Within PET-OMat-S (machine-learned potential), TiBiS2 (space group P-6m2) is found to have a lowest optical-branch frequency at the BZ center (negative for an imaginary mode) of 45.30 cm⁻¹.